Simulation summary

MS0 run on SrHfO3 (Pnma), Ca substituting for Hf, 1 in 8 finished: total spin magnetic moment of the cell = 2 μB, largest single-site spin moment (m_max) = 0.225 μB
LDA run on Mg6SiO8 (Fm-3m), neutral Mg vacancy, 60-atom cell finished: total spin magnetic moment of the cell = 1.995 μB, largest single-site spin moment (m_max) = 0.188 μB
HSE06 run on VW4CrN6 (P3m1), Cu substituting for Cr, 1 in 4 finished: total spin magnetic moment of the cell = 8.84 μB, largest single-site spin moment (m_max) = 2.541 μB
PBEsol run on K2UF6 (P-62m, No. 189), calcium atom occupying a potassium lattice site, doped with 16.7% calcium finished: total spin magnetic moment of the cell = 7 μB, largest single-site spin moment (m_max) = 1.929 μB
r2SCAN-L run on CaSiO3-walstromite, bismuth atom occupying a calcium lattice site (site 1 of 3), substituted fraction x = 1/6 finished: total spin magnetic moment of the cell = 1 μB, largest single-site spin moment (m_max) = 0.461 μB
PBEsol run on BaCoS2O8 (C2/m), neutral He interstitial, 36-atom cell finished: total spin magnetic moment of the cell = 9 μB, largest single-site spin moment (m_max) = 2.575 μB
PBEsol+D3(BJ) run on Cs2LuAgCl6 (Fm-3m, No. 225), neutral missing cesium atom, 40-atom host supercell (remark: doubtful: the moment doesn't fit the electron count, so bands are partly filled on this k-mesh) finished: total spin magnetic moment of the cell = 0.837 μB, largest single-site spin moment (m_max) = 0.088 μB
r2SCAN+D3(BJ)-ATM run on Ag2GaBO4 (I-4, No. 82), cadmium atom occupying a gallium lattice site, substituted fraction x = 1/5 finished: total spin magnetic moment of the cell = 1 μB, largest single-site spin moment (m_max) = 0.090 μB
LDA run on thortveitite-type Sc2Ge2O7, boron atom occupying a germanium lattice site, substituted fraction x = 1/6 finished: total spin magnetic moment of the cell = 1 μB, largest single-site spin moment (m_max) = 0.512 μB
LDA run on InGa6AlN8 (F-43m, No. 216), neutral missing gallium atom, 32-atom host supercell (remark: doubtful: the moment doesn't fit the electron count, so bands are partly filled on this k-mesh) finished: total spin magnetic moment of the cell = 0.667 μB, largest single-site spin moment (m_max) = 0.126 μB
PBEsol+U run on Mg2NiO3 (P-3m1, No. 164), neutral missing magnesium atom, 54-atom host supercell finished: total spin magnetic moment of the cell = 16 μB, largest single-site spin moment (m_max) = 1.766 μB
r2SCAN run on Cs3IrO4 (I4/mmm), N substituting for O, 1 in 16 finished: total spin magnetic moment of the cell = 7 μB, largest single-site spin moment (m_max) = 0.786 μB
WC run on Cu4MnSi2S7 (P1, No. 1), neutral missing sulfur atom (site 2 of 4), 28-atom host supercell finished: total spin magnetic moment of the cell = 9.999 μB, largest single-site spin moment (m_max) = 4.171 μB
HSE06 run on α-V2O5 (Pmmn, No. 59), phosphorus atom occupying an oxygen lattice site (2-fold site), doped with 10% phosphorus finished: total spin magnetic moment of the cell = 1 μB, largest single-site spin moment (m_max) = 0.472 μB
optB88-vdW+U run on zinc-blende AlAs (F-43m, No. 216), lead atom occupying an aluminum lattice site, substituted fraction x = 1/27 (remark: doubtful) finished: total spin magnetic moment of the cell = 0.242 μB, largest single-site spin moment (m_max) = 0.027 μB
HSE06 run on Sr2As (I4/mmm, No. 139), neutral missing strontium atom (9-fold site), 30-atom host supercell (remark: doubtful) finished: total spin magnetic moment of the cell = 2 μB
TM run on Ga7P3As4 (Imm2), neutral As vacancy (site 1 of 4), 28-atom cell (remark: doubtful) finished: total spin magnetic moment of the cell = 0.464 μB, largest single-site spin moment (m_max) = 0.059 μB
PBEsol run on Al5P4Sb (I-4, No. 82), tin atom occupying a phosphorus lattice site, substituted fraction x = 1/16 finished: total spin magnetic moment of the cell = 0.994 μB, largest single-site spin moment (m_max) = 0.135 μB
r2SCAN run on SrCoGe2 (R-3m, No. 166), neutral missing germanium atom, 32-atom host supercell (remark: doubtful) finished: total spin magnetic moment of the cell = 7.591 μB
r2SCAN run on NiBiAsO5 (P-1, No. 2), silver atom occupying a nickel lattice site, substituted fraction x = 1/4 finished: total spin magnetic moment of the cell = 7 μB, largest single-site spin moment (m_max) = 1.706 μB
LDA run on In2Ga2SSe3 (P3m1, No. 156), manganese atom occupying an indium lattice site (next to 1 In and 3 S), substituted fraction x = 1/8 finished: total spin magnetic moment of the cell = 4 μB, largest single-site spin moment (m_max) = 4.063 μB
WC run on stannite Cu2HgSiTe4 (I-42m, No. 121), chlorine atom occupying a tellurium lattice site, substituted fraction x = 1/16 (remark: doubtful: the moment doesn't fit the electron count, so bands are partly filled on this k-mesh) finished: total spin magnetic moment of the cell = 0.843 μB, largest single-site spin moment (m_max) = 0.340 μB
PBEsol run on InGaZnO4 (R3m, No. 160), lead atom occupying an indium lattice site, substituted fraction x = 1/4 (remark: doubtful: the k-mesh, or the interpolation on it, may be too coarse) finished: total spin magnetic moment of the cell = 0.125 μB, largest single-site spin moment (m_max) = 0.024 μB
HSE06 run on Na2Cu3Ge4O12 (P-1, No. 2), antimony atom occupying a germanium lattice site (5-fold site), substituted fraction x = 1/8 (remark: not the ground state) finished: total spin magnetic moment of the cell = 5 μB, largest single-site spin moment (m_max) = 0.768 μB